{"formula": "Gd2CoSn4", "sg": "Amm2", "xc": "r2SCAN meta-GGA", "ΔH_f [eV atom⁻¹]": -0.49}
{"formula": "BaCdS2(102) surface", "sg": "Pnma", "xc": "r2SCAN+rVV10", "E_surf [J/m²]": 0.68}
{"formula": "CuAlGeSe4", "sg": "I-4", "case": "ion: Cu, by: vacancy, directions: 1", "xc": "a search for hops corrected in HSE06 (with a learned potential, which alone relaxed some or all structures)", "activation energy for copper migration by the vacancy mechanism along the most favourable path, calculated with HSE06 [eV]": 1.03}
{"formula": "BaSF", "sg": "Cmce", "xc": "r2SCAN meta-GGA", "bulk modulus K [GPa]": 52}
{"formula": "KLiCdO2", "sg": "C2/m", "xc": "r2SCAN meta-GGA", "ΔH_f [eV atom⁻¹]": -1.49}
{"formula": "A15 Nb3Ga", "xc": "DFT (PBEsol)", "ρ [g cm⁻³]": 8.61, "energy relative to the most stable decomposition products [meV per atom]": 44, "DOS at the Fermi level [per eV per atom]": 1.64}
{"formula": "NdPtAl3", "sg": "I4mm", "case": "(110) surface", "xc": "r2SCAN+rVV10", "E_surf [J/m²]": 1.70}
{"formula": "Ag2GaAlSe4(101) surface", "sg": "I-4", "xc": "r2SCAN meta-GGA", "E_surf [J/m²]": 0.36}
{"formula": "CaGeTe2", "sg": "P4/mmm", "xc": "r2SCAN meta-GGA", "ΔH_f [eV atom⁻¹]": -0.91}
{"formula": "Ni", "sg": "Fm-3m", "case": "(110) surface", "xc": "r2SCAN meta-GGA", "E_surf [J/m²]": 2.54, "experiment": "Ni (Fm-3m): mean surface energy 2.3 J/m²"}
{"formula": "TbIrIn5", "sg": "P4/mmm", "xc": "r2SCAN meta-GGA", "ΔH_f [eV atom⁻¹]": -0.50}
{"formula": "Zr5Bi", "sg": "R32", "xc": "r2SCAN meta-GGA", "ρ [g cm⁻³]": 7.84, "energy relative to the most stable decomposition products [meV per atom]": 88, "energy of cohesion [eV atom⁻¹]": 5.25, "DOS at the Fermi level [per eV per atom]": 0.90}
{"formula": "zircon-type ScPO4", "sg": "I41/amd", "xc": "diffusion Monte Carlo on cohesion (with LDA's fixed nodes, against r2SCAN)", "diffusion Monte Carlo correction to the cohesive energy [eV atom⁻¹]": 0.02}
{"formula": "K2FeO4", "sg": "Pnma", "xc": "r2SCAN+U", "ρ [g cm⁻³]": 2.89, "energy relative to the most stable decomposition products [meV per atom]": 73, "experiment": "density 2.829 g/cm³"}
{"formula": "Cu2ZnSiTe2Se2", "sg": "C2", "xc": "DD-r2SCANH with spin-orbit coupling", "calculated band-gap energy [eV]": 1.25}
{"formula": "BaBOF3", "sg": "P21/c", "xc": "r2SCAN meta-GGA", "ρ [g cm⁻³]": 4.72, "energy relative to the most stable decomposition products [meV per atom]": -24, "energy of cohesion [eV atom⁻¹]": 5.85}